Computed values

## KTlMn2Cl6 (potassium thallium manganese chloride) (C2/c, monoclinic)
r2SCAN+U+rVV10 results
unsigned on-site spin magnetic moment (Mn, w/ SOC): 4.31 Bohr magnetons

## HgTl (Pm-3m)
r2SCAN meta-GGA results
ΔEf: 0.0 eV per atom

## KBa3RuO6 (potassium barium ruthenium oxide) (R-3c, rhombohedral)
r2SCAN shifted to the HSE06 gap results
refractive index extrapolated to infinite wavelength: 2.11
optical dielectric constant: 4.45
n(589 nm): 2.22
double refraction at long wavelengths: 0.038
Δn(589 nm): 0.053
νd: 10

## intermetallic BaCaCdBi2 (Cmc2_1, orthorhombic)
r2SCAN+rVV10 results
n(Ba 5p) per atom summed over filled states: 6.0
centroid of the occupied Ba 5p PDOS (E_VBM = 0): -14.11 eV
n(Cd 4d) per atom summed over filled states: 10
centroid of the occupied Cd 4d PDOS (E_VBM = 0): -9.10 eV
n(Bi 6s) per atom summed over filled states: 1.8
centroid of the occupied Bi 6s PDOS (E_VBM = 0): -10.67 eV

## Bi2CoPd3O8 (P-1)
r2SCAN+U results
density of electronic states at εF: 0.20 per eV per atom

## K3Sn(HF2)F6 (C2/c, monoclinic)
r2SCAN + SOC results
hole-band spin splitting: 0.00 meV
valence-band spin-splitting constant: 0.00 eV Å
spin splitting of the conduction band: 0.00 meV
spin-splitting coefficient αCB: 0.00 eV Å

## C16H16BLiO20 (I-4, tetragonal)
r2SCAN+rVV10 results
K/G: 1.70
speed of longitudinal sound waves: 3.56 km/s
transverse sound velocity: 2.04 km/s
average sound velocity: 2.27 km/s
characteristic Debye temperature Θ: 315 K
minimum lattice thermal conductivity κ_min: 0.92 W/mK

## Cs4PuF7 (C2/m)
r2SCAN+U results
magnetization M: 0.4 μB per atom